First-principles data

Formula	Space group	System	Theory	Cleavage energy Ecl [J/m^2]
LaPtI	P-3m1	freestanding sheet, 1L	PET-MAD-S 1.6+D3(BJ) (machine-learned potential)	0.25
LaFI2	P63/mmc	freestanding sheet, 2-layer slab	SevenNet-0+D3(BJ) (machine-learned potential)	0.23
Hf4ZrS5Se5	Cm	freestanding sheet, 2-layer slab	rVV10	0.40
UNI	P4/nmm	freestanding sheet, 1L	BEEF-vdW	0.19
HfTiS4	C2/m	sheet, 2 layers	PET-MAD-S 1.6+D3(BJ) (machine-learned potential)	0.43
NiTe	R3m	sheet, 3 layers	r2SCAN+D3(BJ)	0.64
ZrSn2S6	P-31m	freestanding sheet, 1L	HSE06+D3	0.21
NbVS5	P21/m	freestanding sheet, 1L	r2SCAN+D3(BJ)	0.46
ZrSe5	Cmcm	sheet, 2 layers	vdW-DF2	0.21
Sc2Se3	R-3m	sheet, 3 layers	rVV10	0.37
ScHCl	R-3m	freestanding sheet, 3-layer slab	r2SCAN+D3(BJ)	0.30
WSSe	Pmma	sheet, 2 layers	r2SCAN+D3(BJ)	0.49
AlSCl	P3m1	sheet, 2 layers	vdW-DF-C09	0.43
ZrOTe	P4/nmm	sheet, 1 layer	HSE06+D3	0.29
CdAt2	P-3m1	freestanding sheet, 2-layer slab	r2SCAN+D3(BJ)	0.22
SrI2	R-3m	freestanding sheet, 2-layer slab	MACE-MPA-0+D3(BJ) (machine-learned potential)	0.17
AsSeCl	C2/m	freestanding sheet, 1L	r2SCAN+D3(BJ)	0.27
In4Ga2Te3Se3	Cm	freestanding sheet, 2-layer slab	HSE06+D3	0.19
PbAt2	R-3m	sheet, 2 layers	r2SCAN+rVV10	0.21
ZrCl	P-3m1	sheet, 3 layers	r2SCAN+D3(BJ)	0.34
Zr2TiS6	C2/m	freestanding sheet, 1L	rVV10	0.38
InGeTe	R-3m	freestanding sheet, 2-layer slab	MACE-MPA-0+D3(BJ) (machine-learned potential)	0.30
Cd2SnBr6	C2/m	freestanding sheet, 2-layer slab	HSE06+D3	0.14
InSbSe3	P3m1	freestanding sheet, 2-layer slab	rVV10	0.41